First-principles data

compound & space group & theory & hyperbolic spectral bandwidth Δ(ħω) [eV] & mean ε2 over 800–2500 nm (interband only, no Drude term) \\
\hline
Sr$_{2}$Pd$_{4}$Ga$_{3}$Sb & P$\bar{4}$m2, tetragonal & r2SCAN & 0.00 & 41 \\
Y6Pd2In & Immm & r2SCAN & 0.00 & 38 \\
AuNb$_{2}$S$_{4}$ & P3m1, trigonal & r2SCAN+rVV10 & 0.37 & 2.4 \\
Ba$_{3}$Pd$_{2}$Zn$_{4}$ & C2/m, monoclinic & r2SCAN & 0.00 & 35 \\
Sc$_{4}$Pt$_{3}$Ag & R$\bar{3}$m, rhombohedral & r2SCAN & 0.00 & 28 \\
Sc$_{3}$Pd$_{4}$Ag & R$\bar{3}$m, rhombohedral & r2SCAN & 0.00 & 26 \\
In$_{6}$Ga$_{2}$Bi & C2/m, monoclinic & r2SCAN & 0.00 & 96 \\
Sr3Mg2Al4 & C2/m & r2SCAN & 0.00 & 29 \\
ZnSn & P63/mmc & r2SCAN & 0.00 & 65 \\
CuAgZn & Imm2 & r2SCAN & 0.00 & 18 \\
Sr2PdPtZn & Imm2 & r2SCAN & 0.00 & 21 \\
Sc$_{3}$Ni$_{2}$Au & P4/mmm, tetragonal & r2SCAN & 0.00 & 13 \\
Ti$_{4}$ZnSnN$_{2}$ & P$\bar{6}$m2, hexagonal & r2SCAN & 0.00 & 41 \\
Ca3Pt2 & P-3m1 & r2SCAN & 0.00 & 30 \\
Ga2Ni3Tm & P6/mmm, No. 191 & r2SCAN & 0.00 & 39 \\
YScS$_{2}$ & R3m, rhombohedral & r2SCAN & 0.00 & 38 \\
Ba$_{2}$CuOsO$_{6}$ & I4/mmm, tetragonal & r2SCAN+U & 0.23 & 0.17 \\
Mg$_{2}$IrGa$_{6}$ & P$\bar{3}$m1, trigonal & r2SCAN & 0.00 & 48 \\
BaLa$_{2}$Si$_{6}$ & P6/mmm, hexagonal & r2SCAN & 0.00 & 40 \\
LiHf2Al9 & P4/mmm & r2SCAN & 0.00 & 40 \\
La$_{3}$Cu$_{3}$Zn$_{8}$ & Immm, orthorhombic & r2SCAN & 0.00 & 54 \\
Ca2Zn7In & P-4m2 & r2SCAN & 0.00 & 28 \\
Mg2Hf4Zr & Cmmm & r2SCAN & 0.00 & 50 \\
Sc$_{3}$ZnO & Cmcm, orthorhombic & r2SCAN & 0.00 & 30 \\